HSEsol+SOC gives tetragonal Ga1 Hf4 Si1 (space group No. 97) an average DOS within approximately ±0.2 eV of the Fermi level of 0.443 states/eV per atom. r2SCAN predicts that Sn5Ge4C3 (space group P3m1) has a lowest optical phonon frequency at Γ (imaginary shown as negative) of -30.57 cm⁻¹.